Compound	System	Functional	Remark	Surface stress along the cell's 5.18 Å edge (positive if tensile) [N/m]	Surface stress perpendicular to the cell's 5.18 Å edge (positive if tensile) [N/m]	Magnitude of the shear surface stress along the cell's 5.18 Å edge [N/m]
free-standing (101) slab of monoclinic (P21/c) HfO2 with 7 cation layers	without adsorbed species	r2SCAN+rVV10	not checked against measurements	1.64	-0.18	1.28